DFT results

Sc3Al2N5 (C2/m), (100) surface, 13.9 Å film; DFT (PBE); conduction band minimum below the vacuum level: 3.5 eV
SrHfZn4Sb4 (P2/m); RPBE; DOS within ~0.4 eV of EF: 0.364 states/eV per atom
trigonal HSi3 (P-3m1); LAK (remark: doubtful: it includes the strain energy of another functional's geometry); formation enthalpy: 0.0 eV/atom
rhombohedral MnO3Zn (R32), La dopant on a Mn site, 1 in 8; HSE06 hybrid DFT; total spin magnetic moment of the cell: 4 μ_B; maximum local spin moment: 2.549 μ_B
WMoSe4 (C2/m), sheet, 2 layers; r²SCAN+rVV10; cleaving energy: 0.4 J/m2
ω-titanium, (10-10) slab, 6.6 Å film; WC (remark: doubtful: it includes the strain energy of another functional's geometry); γ_surf: 2.6 J/m2 [observed: Ti (phase not stated): mean surface energy 1.69 J/m² (at the melting point)]
trigonal In4SSe3 (P3m1), neutral In vacancy (site 1 of 4), 32-atom cell, from the pure elements; r²SCAN+rVV10 (remark: doubtful: it includes the strain energy of another functional's geometry); formation enthalpy: 3.2 eV
InAlPAs (R3m), Hg substituting for In, 1 in 7; DFT (PBEsol); energy of substitution: 1.4 eV
rhombohedral PbSn (R-3m); DFT (PBE); calculated electronic band gap: 0.0 eV
WC-type molybdenum monocarbide, neutral interstitial B, 36-atom cell; DFT (PBE); maximum host-atom displacement: 0.061 angstrom
trigonal CNNbTa (P3m1), neutral N self-interstitial, 36-atom cell, from the pure elements; r2SCAN meta-GGA (remark: doubtful: it includes the strain energy of another functional's geometry); formation enthalpy: 1.9 eV
tetragonal AsB2Sb (P-4m2), neutral Sb vacancy, 32-atom cell, from the pure elements; r2SCAN meta-GGA (remark: doubtful: it includes the strain energy of another functional's geometry); formation enthalpy: 5.1 eV
hexagonal PtRu5 (P-6m2), neutral Ru vacancy (site 1 of 3), under +1.5% of biaxial strain in the (0001) plane, 24-atom cell, Ru-rich; DFT (PBE); formation enthalpy: 2.3 eV
AlN, sheet; DFT (PBE); ionization potential (IP): 5.3 eV
orthorhombic zinc silicon nitride, (010) slab, 9.4 Å film; DFT (PBEsol); γ_surf: 2.2 J/m2
rhombohedral Ge5N8Si (R-3m); DFT (PBE); mean atomic volume: 10 Å3/atom